Relaxed structures from a DFT study of Ti on Ga's site at the perfect basal screw dislocation in GaN (P63mc)

They can include metastable forms and reference structures, such as a clean host or a free molecule. Learned potentials proposed many of the starting structures, and made any amorphous part.

The defect in the perfect supercell (Ga287N288Ti, charge +1), relaxed in r2SCAN:
576
Lattice="16.5425 -15.5511 0 16.5425 15.5511 0 0 0 12.7345" pbc="T T T"
N 18.381 -13.65 0
Ga 14.696 -12.958 0
N 14.706 -11.012 0
N 20.215 -11.019 0
Ga 12.864 -10.37 0
Ga 18.381 -10.368 0
N 12.869 -8.419 0
N 18.381 -8.422 0
N 23.893 -8.419 0
Ga 9.193 -7.781 0
Ga 14.705 -7.779 0
Ga 20.219 -7.777 0
N 9.193 -5.827 0
N 14.707 -5.828 0
N 20.218 -5.827 0
N 25.73 -5.827 0
Ga 7.357 -5.192 0
Ga 12.869 -5.188 0
Ga 18.381 -5.185 0
Ga 23.892 -5.188 0
N 7.354 -3.236 0
N 12.868 -3.235 0
N 18.38 -3.234 0
N 23.893 -3.235 0
N 29.407 -3.236 0
Ga 3.689 -2.63 0
Ga 9.197 -2.599 0
Ga 14.706 -2.595 0
Ga 20.218 -2.594 0
Ga 25.729 -2.597 0
N 3.667 -0.638 0
N 9.191 -0.645 0
N 14.705 -0.642 0
N 20.219 -0.642 0
N 25.732 -0.644 0
N 31.245 -0.645 0
Ti 1.838 -0.03 0
Ga 7.361 -0.004 0
Ga 12.869 -0.004 0
Ga 18.381 -0.002 0
Ga 23.892 -0.004 0
Ga 29.396 -0.005 0
N 7.352 1.947 0
N 12.866 1.949 0
N 23.895 1.949 0
N 29.409 1.947 0
N 18.381 1.951 0
Ga 3.703 2.594 0
Ga 9.195 2.588 0
Ga 14.705 2.588 0
Ga 20.218 2.589 0
Ga 25.731 2.587 0
N 9.189 4.54 0
N 14.704 4.543 0
N 20.219 4.544 0
N 25.734 4.54 0
Ga 7.354 5.181 0
Ga 12.866 5.179 0
Ga 18.381 5.18 0
Ga 23.896 5.179 0
N 12.865 7.133 0
N 18.381 7.137 0
N 23.897 7.133 0
Ga 9.189 7.771 0
Ga 14.702 7.768 0
Ga 20.22 7.769 0
N 14.702 9.726 0
N 20.22 9.73 0
Ga 12.86 10.359 0
Ga 18.381 10.353 0
N 18.381 12.327 0
Ga 14.696 12.949 0
N 15.622 -13.605 1.592
Ga 17.448 -12.958 1.614
N 11.949 -11.012 1.592
N 17.464 -11.019 1.589
Ga 15.621 -10.369 1.592
Ga 21.139 -10.369 1.594
N 10.112 -8.419 1.592
N 15.626 -8.421 1.592
N 21.136 -8.421 1.591
Ga 11.949 -7.78 1.592
Ga 17.462 -7.777 1.592
Ga 22.975 -7.779 1.592
N 6.435 -5.826 1.592
N 11.95 -5.827 1.592
N 17.462 -5.827 1.591
N 22.974 -5.827 1.592
Ga 10.113 -5.19 1.592
Ga 15.625 -5.186 1.592
Ga 21.137 -5.186 1.592
Ga 26.648 -5.19 1.592
N 4.598 -3.232 1.593
N 10.111 -3.236 1.592
N 15.624 -3.234 1.592
N 21.137 -3.234 1.592
N 26.65 -3.236 1.592
Ga 6.443 -2.602 1.593
Ga 11.951 -2.597 1.592
Ga 17.462 -2.594 1.592
Ga 22.974 -2.596 1.592
Ga 28.484 -2.599 1.593
N 0.923 -0.638 1.584
N 6.435 -0.646 1.591
N 11.949 -0.643 1.592
N 17.462 -0.641 1.592
N 22.975 -0.643 1.592
N 28.489 -0.645 1.592
Ga 4.618 0.001 1.617
Ga 10.114 -0.005 1.592
Ga 15.625 -0.003 1.592
Ga 21.137 -0.003 1.592
Ga 26.647 -0.005 1.592
Ga 32.131 0.001 1.597
N 4.596 1.946 1.593
N 10.109 1.948 1.592
N 26.652 1.948 1.592
N 15.624 1.951 1.592
N 21.138 1.951 1.592
Ga 6.443 2.591 1.593
Ga 11.949 2.587 1.592
Ga 17.462 2.589 1.592
Ga 22.975 2.588 1.592
Ga 28.486 2.588 1.592
N 6.431 4.539 1.591
N 11.946 4.541 1.592
N 17.461 4.544 1.592
N 22.977 4.542 1.592
Ga 10.109 5.179 1.592
Ga 15.623 5.179 1.592
Ga 21.138 5.179 1.592
Ga 26.652 5.179 1.592
N 10.107 7.132 1.592
N 15.623 7.135 1.592
N 21.139 7.135 1.592
Ga 11.945 7.769 1.592
Ga 17.461 7.769 1.592
Ga 22.979 7.769 1.592
N 11.945 9.724 1.592
N 17.46 9.73 1.592
Ga 15.618 10.355 1.593
Ga 21.142 10.356 1.595
N 15.62 12.318 1.592
Ga 17.454 12.921 1.602
N 18.382 -13.606 3.185
Ga 14.697 -12.96 3.19
N 14.706 -11.012 3.183
N 20.218 -11.012 3.183
Ga 12.865 -10.37 3.184
Ga 18.382 -10.369 3.186
N 12.869 -8.42 3.183
N 18.38 -8.421 3.183
N 23.893 -8.419 3.183
Ga 9.193 -7.781 3.184
Ga 14.705 -7.778 3.184
Ga 20.218 -7.778 3.184
N 9.193 -5.828 3.184
N 14.707 -5.827 3.183
N 20.218 -5.827 3.183
N 25.731 -5.828 3.184
Ga 7.357 -5.192 3.185
Ga 12.869 -5.188 3.184
Ga 18.381 -5.186 3.184
Ga 23.892 -5.188 3.184
N 7.354 -3.236 3.184
N 12.868 -3.235 3.184
N 18.381 -3.234 3.183
N 23.893 -3.235 3.183
N 29.407 -3.236 3.184
Ga 3.681 -2.603 3.188
Ga 9.196 -2.599 3.184
Ga 14.706 -2.595 3.184
Ga 20.218 -2.594 3.184
Ga 25.729 -2.597 3.184
N 3.677 -0.646 3.185
N 9.192 -0.645 3.183
N 14.705 -0.642 3.183
N 20.219 -0.642 3.183
N 25.732 -0.644 3.184
N 31.246 -0.646 3.186
Ga 1.849 0.001 3.214
Ga 7.361 -0.005 3.188
Ga 12.869 -0.004 3.184
Ga 18.381 -0.003 3.184
Ga 23.893 -0.004 3.184
Ga 29.399 -0.005 3.186
N 7.352 1.946 3.184
N 12.866 1.949 3.184
N 23.895 1.949 3.183
N 29.409 1.947 3.183
N 18.381 1.951 3.183
Ga 3.68 2.593 3.189
Ga 9.194 2.587 3.184
Ga 14.705 2.588 3.184
Ga 20.219 2.588 3.184
Ga 25.731 2.587 3.184
N 9.189 4.539 3.183
N 14.704 4.542 3.183
N 20.219 4.543 3.183
N 25.734 4.54 3.184
Ga 7.353 5.181 3.185
Ga 12.866 5.178 3.184
Ga 18.381 5.179 3.184
Ga 23.896 5.178 3.184
N 12.865 7.133 3.184
N 18.381 7.136 3.183
N 23.897 7.133 3.184
Ga 9.189 7.771 3.184
Ga 14.702 7.768 3.184
Ga 20.22 7.768 3.184
N 14.702 9.725 3.184
N 20.22 9.726 3.184
Ga 12.861 10.359 3.184
Ga 18.382 10.355 3.187
N 18.382 12.318 3.186
Ga 14.697 12.948 3.188
N 15.624 -13.604 4.775
Ga 17.458 -12.959 4.782
N 11.949 -11.012 4.775
N 17.462 -11.012 4.775
Ga 15.623 -10.369 4.776
Ga 21.139 -10.369 4.777
N 10.112 -8.419 4.775
N 15.625 -8.419 4.775
N 21.136 -8.419 4.775
Ga 11.949 -7.78 4.776
Ga 17.462 -7.778 4.776
Ga 22.975 -7.779 4.776
N 6.435 -5.827 4.776
N 11.95 -5.828 4.775
N 17.462 -5.827 4.775
N 22.974 -5.827 4.775
Ga 10.113 -5.19 4.776
Ga 15.625 -5.187 4.775
Ga 21.137 -5.186 4.775
Ga 26.648 -5.19 4.776
N 4.597 -3.236 4.776
N 10.112 -3.236 4.776
N 15.624 -3.234 4.775
N 21.137 -3.234 4.775
N 26.65 -3.236 4.775
Ga 6.438 -2.6 4.776
Ga 11.951 -2.597 4.775
Ga 17.462 -2.594 4.775
Ga 22.974 -2.596 4.775
Ga 28.485 -2.599 4.776
N 0.916 -0.647 4.776
N 6.434 -0.646 4.775
N 11.949 -0.644 4.775
N 17.462 -0.642 4.775
N 22.975 -0.643 4.775
N 28.489 -0.645 4.776
Ga 4.603 -0.006 4.782
Ga 10.113 -0.005 4.776
Ga 15.624 -0.003 4.775
Ga 21.137 -0.003 4.775
Ga 26.648 -0.005 4.776
Ga 32.161 -0.004 4.779
N 4.595 1.946 4.775
N 10.109 1.948 4.775
N 26.652 1.948 4.775
N 15.623 1.95 4.775
N 21.138 1.95 4.775
Ga 6.437 2.588 4.777
Ga 11.949 2.587 4.775
Ga 17.462 2.588 4.775
Ga 22.975 2.587 4.775
Ga 28.487 2.588 4.776
N 6.432 4.539 4.775
N 11.946 4.54 4.775
N 17.461 4.543 4.775
N 22.977 4.541 4.775
Ga 10.109 5.179 4.776
Ga 15.623 5.178 4.775
Ga 21.139 5.178 4.776
Ga 26.652 5.179 4.775
N 10.107 7.132 4.775
N 15.623 7.134 4.775
N 21.139 7.134 4.775
Ga 11.945 7.769 4.776
Ga 17.46 7.768 4.776
Ga 22.978 7.768 4.776
N 11.945 9.723 4.776
N 17.461 9.725 4.776
Ga 15.621 10.358 4.776
Ga 21.142 10.358 4.777
N 15.622 12.315 4.776
Ga 17.458 12.947 4.78
N 18.382 -13.606 6.367
Ga 14.7 -12.962 6.367
N 14.706 -11.012 6.367
N 20.218 -11.012 6.367
Ga 12.866 -10.371 6.367
Ga 18.382 -10.368 6.367
N 12.868 -8.42 6.367
N 18.381 -8.419 6.367
N 23.893 -8.42 6.367
Ga 9.193 -7.782 6.367
Ga 14.705 -7.778 6.367
Ga 20.218 -7.777 6.367
N 9.193 -5.828 6.367
N 14.706 -5.827 6.367
N 20.218 -5.827 6.367
N 25.73 -5.828 6.367
Ga 7.357 -5.192 6.367
Ga 12.869 -5.188 6.367
Ga 18.381 -5.186 6.367
Ga 23.892 -5.188 6.367
N 7.354 -3.237 6.367
N 12.868 -3.235 6.367
N 18.38 -3.234 6.367
N 23.893 -3.235 6.367
N 29.407 -3.237 6.367
Ga 3.678 -2.602 6.367
Ga 9.195 -2.599 6.367
Ga 14.706 -2.595 6.367
Ga 20.218 -2.595 6.367
Ga 25.729 -2.597 6.367
N 3.675 -0.646 6.367
N 9.192 -0.645 6.367
N 14.705 -0.643 6.367
N 20.219 -0.642 6.367
N 25.732 -0.644 6.367
N 31.246 -0.646 6.367
Ga 1.84 -0.005 6.367
Ga 7.358 -0.006 6.367
Ga 12.869 -0.004 6.367
Ga 18.381 -0.003 6.367
Ga 23.893 -0.005 6.367
Ga 29.404 -0.005 6.367
N 7.352 1.946 6.367
N 12.866 1.949 6.367
N 23.895 1.949 6.367
N 29.409 1.947 6.367
N 18.381 1.951 6.367
Ga 3.678 2.59 6.367
Ga 9.193 2.587 6.367
Ga 14.705 2.587 6.367
Ga 20.219 2.588 6.367
Ga 25.731 2.587 6.367
N 9.189 4.539 6.367
N 14.704 4.542 6.367
N 20.219 4.542 6.367
N 25.735 4.54 6.367
Ga 7.353 5.18 6.367
Ga 12.866 5.178 6.367
Ga 18.381 5.178 6.367
Ga 23.896 5.178 6.367
N 12.864 7.132 6.367
N 18.381 7.134 6.367
N 23.897 7.132 6.367
Ga 9.188 7.771 6.367
Ga 14.702 7.768 6.367
Ga 20.22 7.768 6.367
N 14.703 9.724 6.367
N 20.219 9.724 6.367
Ga 12.863 10.36 6.367
Ga 18.381 10.357 6.367
N 18.381 12.315 6.367
Ga 14.699 12.95 6.367
N 15.624 -13.604 7.959
Ga 17.458 -12.959 7.953
N 11.949 -11.012 7.959
N 17.462 -11.012 7.959
Ga 15.623 -10.369 7.958
Ga 21.139 -10.369 7.957
N 10.112 -8.419 7.959
N 15.625 -8.419 7.959
N 21.136 -8.419 7.959
Ga 11.949 -7.78 7.959
Ga 17.462 -7.778 7.959
Ga 22.975 -7.779 7.959
N 6.435 -5.827 7.959
N 11.95 -5.828 7.959
N 17.462 -5.827 7.959
N 22.974 -5.827 7.959
Ga 10.113 -5.19 7.959
Ga 15.625 -5.187 7.959
Ga 21.137 -5.186 7.959
Ga 26.648 -5.19 7.959
N 4.597 -3.236 7.958
N 10.111 -3.236 7.959
N 15.624 -3.235 7.959
N 21.137 -3.234 7.959
N 26.65 -3.236 7.959
Ga 6.438 -2.6 7.958
Ga 11.951 -2.597 7.959
Ga 17.462 -2.594 7.959
Ga 22.974 -2.596 7.959
Ga 28.485 -2.599 7.958
N 0.916 -0.647 7.958
N 6.434 -0.646 7.959
N 11.949 -0.644 7.959
N 17.462 -0.642 7.959
N 22.975 -0.643 7.959
N 28.489 -0.645 7.958
Ga 4.603 -0.006 7.952
Ga 10.113 -0.005 7.958
Ga 15.624 -0.003 7.959
Ga 21.137 -0.003 7.959
Ga 26.648 -0.005 7.958
Ga 32.161 -0.004 7.956
N 4.595 1.946 7.959
N 10.109 1.948 7.959
N 26.652 1.948 7.959
N 15.623 1.95 7.959
N 21.138 1.95 7.959
Ga 6.437 2.588 7.958
Ga 11.949 2.587 7.959
Ga 17.462 2.588 7.959
Ga 22.975 2.587 7.959
Ga 28.487 2.588 7.958
N 6.432 4.539 7.959
N 11.946 4.54 7.959
N 17.461 4.543 7.959
N 22.977 4.541 7.959
Ga 10.109 5.179 7.959
Ga 15.623 5.178 7.959
Ga 21.139 5.178 7.959
Ga 26.652 5.179 7.959
N 10.107 7.132 7.959
N 15.623 7.134 7.959
N 21.139 7.134 7.959
Ga 11.945 7.769 7.959
Ga 17.46 7.768 7.958
Ga 22.978 7.768 7.959
N 11.945 9.723 7.959
N 17.461 9.725 7.959
Ga 15.621 10.358 7.958
Ga 21.142 10.358 7.957
N 15.623 12.315 7.959
Ga 17.458 12.947 7.955
N 18.382 -13.606 9.549
Ga 14.697 -12.96 9.545
Ga 18.382 -10.368 9.549
Ga 7.357 -5.192 9.55
Ga 3.681 -2.603 9.546
N 3.677 -0.646 9.55
N 31.246 -0.646 9.549
Ga 1.85 0.001 9.521
Ga 7.361 -0.005 9.547
Ga 29.399 -0.005 9.549
Ga 3.68 2.593 9.545
Ga 7.353 5.181 9.55
Ga 18.382 10.355 9.547
N 18.382 12.318 9.549
Ga 14.697 12.949 9.546
N 14.706 -11.012 9.551
N 20.218 -11.012 9.551
Ga 12.865 -10.37 9.55
N 12.869 -8.42 9.551
N 18.38 -8.421 9.552
N 23.893 -8.419 9.551
Ga 9.193 -7.781 9.551
Ga 14.705 -7.778 9.55
Ga 20.218 -7.778 9.551
N 9.193 -5.828 9.551
N 14.707 -5.827 9.551
N 20.218 -5.827 9.551
N 25.73 -5.828 9.551
Ga 12.869 -5.188 9.551
Ga 18.381 -5.186 9.551
Ga 23.892 -5.188 9.551
N 7.354 -3.236 9.55
N 12.868 -3.235 9.551
N 18.381 -3.234 9.551
N 23.893 -3.235 9.551
N 29.407 -3.236 9.551
Ga 9.196 -2.599 9.55
Ga 14.706 -2.595 9.551
Ga 20.218 -2.594 9.551
Ga 25.729 -2.597 9.55
N 9.192 -0.645 9.551
N 14.705 -0.642 9.551
N 20.219 -0.642 9.551
N 25.732 -0.644 9.55
Ga 12.869 -0.004 9.551
Ga 18.381 -0.003 9.551
Ga 23.893 -0.004 9.551
N 7.352 1.946 9.55
N 12.866 1.949 9.551
N 23.895 1.949 9.551
N 29.409 1.947 9.551
N 18.381 1.951 9.551
Ga 9.194 2.587 9.55
Ga 14.705 2.588 9.551
Ga 20.219 2.588 9.551
Ga 25.731 2.587 9.55
N 9.189 4.539 9.551
N 14.704 4.542 9.551
N 20.219 4.543 9.551
N 25.734 4.54 9.551
Ga 12.866 5.178 9.551
Ga 18.381 5.179 9.551
Ga 23.896 5.178 9.551
N 12.865 7.133 9.551
N 18.381 7.136 9.551
N 23.897 7.133 9.551
Ga 9.189 7.771 9.551
Ga 14.702 7.768 9.55
Ga 20.22 7.768 9.55
N 14.702 9.725 9.55
N 20.22 9.726 9.55
Ga 12.861 10.359 9.55
N 15.622 -13.605 11.142
Ga 17.448 -12.958 11.12
N 11.949 -11.012 11.143
N 17.464 -11.019 11.145
Ga 15.621 -10.369 11.142
Ga 21.139 -10.369 11.14
N 10.112 -8.419 11.143
N 15.626 -8.421 11.143
N 21.136 -8.421 11.143
Ga 11.949 -7.78 11.142
Ga 17.462 -7.777 11.143
Ga 22.975 -7.779 11.143
N 6.435 -5.826 11.142
N 11.95 -5.827 11.143
N 17.462 -5.827 11.143
N 22.974 -5.827 11.143
Ga 10.113 -5.19 11.142
Ga 15.625 -5.186 11.143
Ga 21.137 -5.186 11.143
Ga 26.648 -5.19 11.142
N 4.598 -3.232 11.141
N 10.111 -3.236 11.143
N 15.624 -3.234 11.143
N 21.137 -3.234 11.143
N 26.65 -3.236 11.143
Ga 6.443 -2.602 11.142
Ga 11.951 -2.597 11.143
Ga 17.462 -2.594 11.143
Ga 22.974 -2.596 11.143
Ga 28.484 -2.599 11.142
N 6.435 -0.646 11.143
N 11.949 -0.643 11.143
N 17.462 -0.641 11.143
N 22.975 -0.643 11.143
N 28.489 -0.645 11.142
Ga 4.618 0.001 11.117
Ga 10.114 -0.005 11.142
Ga 15.625 -0.003 11.143
Ga 21.137 -0.003 11.143
Ga 26.647 -0.005 11.142
Ga 32.132 0.001 11.137
N 4.596 1.946 11.141
N 10.109 1.948 11.143
N 26.652 1.948 11.143
N 15.624 1.951 11.143
N 21.138 1.951 11.143
Ga 6.443 2.591 11.141
Ga 11.949 2.587 11.143
Ga 17.462 2.589 11.143
Ga 22.975 2.588 11.143
Ga 28.486 2.588 11.142
N 6.431 4.539 11.143
N 11.946 4.541 11.143
N 17.461 4.544 11.143
N 22.977 4.542 11.143
Ga 10.109 5.179 11.142
Ga 15.623 5.179 11.143
Ga 21.138 5.179 11.143
Ga 26.652 5.179 11.143
N 10.107 7.132 11.143
N 15.623 7.135 11.143
N 21.139 7.135 11.143
Ga 11.945 7.769 11.142
Ga 17.461 7.769 11.142
Ga 22.979 7.769 11.142
N 11.945 9.724 11.142
N 17.461 9.73 11.142
Ga 15.618 10.355 11.142
Ga 21.142 10.356 11.14
N 15.621 12.318 11.142
Ga 17.454 12.921 11.132
N 0.923 -0.638 11.15
